First-principles data

α-AlF3(01-12), five-coordinated site, reaction Al(en)* + 3 F* → Al vacancy + AlF3(en)(g) (en = ethylenediamine) at a top Al atom (originally bonded to 5 F), 1.92 nm² supercell; r2SCAN+rVV10 (remark: not checked against measurements); energy change on desorption of the etch product 6.85 eV
amorphous-state HfF4, reaction Hf(acac)4* → Hf vacancy + Hf(acac)4(g) at a top Hf atom (originally bonded to 6 F), 1.39 nm² supercell; RPBE//r2SCAN+rVV10 (remark: not checked against measurements; a state may be metastable; crowded by its periodic images; includes a rearrangement of the surface; one site of one small amorphous model); energy change on desorption of the etch product -0.98 eV
(10-14) NiCl2, reaction NiBr2* → Ni vacancy + NiBr2(g) at a top Ni atom (originally bonded to 5 Cl), 1.44 nm² supercell; rev-vdW-DF2//r2SCAN+rVV10 (remark: not checked against measurements); energy change on desorption of the etch product 2.75 eV
fluorinated (10-10)-oriented wurtzite ZnO, fluorine areal density 11.9×10¹⁴ cm⁻², reaction Zn(hfac)2* → Zn vacancy + Zn(hfac)2(g) at a top Zn atom (originally bonded to 4 F and 1 O), 1.34 nm² supercell; RPBE//r2SCAN+rVV10 (remark: not checked against measurements; a structure isn't fully relaxed; the surface is metastable, as it has a lower form); energy change on desorption of the etch product -1.52 eV
clean α-Al2O3(0001) surface, reaction Al(CH3COO)3* + 3 H* (on O) → Al vacancy holding 3 H + Al(CH3COO)3(g) at a top Al atom (originally bonded to 3 O), 1.37 nm² supercell; r2SCAN+rVV10 (remark: not checked against measurements; a state may be metastable); energy change on desorption of the etch product 6.13 eV
F-covered monoclinic HfO2(-111), 18.3 F atoms/nm², reaction Hf(NH3)2* + 4 F* → Hf vacancy + HfF4(NH3)2(g) at a top Hf atom (originally bonded to already come out onto the surface, 6.3 Å from its site, and has 6 F), for a reconstructed variant of the surface, lateral cell area 1.31 nm²; RPBE//r2SCAN+rVV10 (remark: not checked against measurements; the surface has many rebuilt forms, and lower ones may exist; the surface is metastable, as it has a lower form); energy change on desorption of the etch product 1.00 eV
amorphous HfO2 with 6.7 F per nm², reaction Hf(OCH3)4* → Hf vacancy + Hf(OCH3)4(g) at a top Hf atom (originally bonded to 5 F and 1 O), 1.19 nm² cell; r2SCAN+rVV10 (remark: not checked against measurements; one patch of a glass that a learned potential made; the surface is metastable, as it has a lower form); energy change on desorption of the etch product 5.44 eV
fluorinated β-Ga2O3(010), with 11.6 F per nm², reaction Ga(NMe3)* + 3 F* → Ga vacancy + GaF3(NMe3)(g) at a top Ga atom (originally bonded to 3 F and 2 O), 1.37 nm² cell; HSE06-D3(BJ)//r2SCAN+rVV10 (remark: not checked against measurements; the surface is metastable, as it has a lower form); energy change on desorption of the etch product 4.25 eV
rutile-structured SnO2(110) after surface fluorination to 9.3 F/nm², reaction Sn(HCOO)2* + 2 F* → Sn vacancy + SnF2(HCOO)2(g) at a top Sn atom (originally bonded to 5 O and 1 F), 1.29 nm² supercell; RPBE//r2SCAN+rVV10 (remark: not checked against measurements; a state may be metastable; sensitive to the slab's thickness); energy change on desorption of the etch product 0.50 eV
(10-10) LaCl3, reaction La* + 3 Cl* → La vacancy + LaCl3(g) at a top La atom (originally bonded to 8 Cl), 1.96 nm² supercell; HSE06-D3(BJ)//r2SCAN+rVV10 (remark: not checked against measurements); energy change on desorption of the etch product 5.10 eV
GaF3(01-12) with one added GaF3 unit, reaction Ga(acac)3* → Ga(acac)3(g) at the added Ga atom (originally bonded to 6 F), 2.01 nm² cell; RPBE//r2SCAN+rVV10 (remark: not checked against measurements; a state may be metastable; crowded by its periodic images); energy change on desorption of the etch product -1.25 eV
amorphous HfOF2, reaction Hf(CH3)3* + F* → Hf vacancy + HfF(CH3)3(g) at a top Hf atom (originally bonded to 6 F), 1.39 nm² cell; HSE06-D3(BJ)//r2SCAN+rVV10 (remark: not checked against measurements; one site of one small amorphous model); energy change on desorption of the etch product 2.26 eV
HfF4(100) with one added HfF4 unit, reaction Hf(hfac)2* + 2 F* → HfF2(hfac)2(g) at the added Hf atom (originally bonded to 6 F), 1.52 nm² cell; r2SCAN+rVV10 (remark: not checked against measurements); energy change on desorption of the etch product 2.88 eV
β-PbF2(111), reaction Pb* + 2 F* → Pb vacancy + PbF2(g) at a top Pb atom (originally bonded to 7 F), 1.35 nm² cell; rev-vdW-DF2//r2SCAN+rVV10 (remark: not checked against measurements; the vacancy's form may be peculiar to r2SCAN+rVV10); energy change on desorption of the etch product 3.33 eV
β-ZrF4 (100) surface, reaction Zr(NMe2)* + 3 F* → Zr vacancy + ZrF3(NMe2)(g) at a top Zr atom (originally bonded to 6 F), 1.54 nm² supercell; ωB97M-V//r2SCAN+rVV10 (remark: not checked against measurements); energy change on desorption of the etch product 3.97 eV
(0001) LaF3, reaction La(acnac)* + 2 F* → La vacancy + LaF2(acnac)(g) (acnac = 4-iminopent-2-en-2-olate) at a top La atom (originally bonded to 9 F), 1.33 nm² supercell; r2SCAN+rVV10 (remark: not checked against measurements); energy change on desorption of the etch product 6.07 eV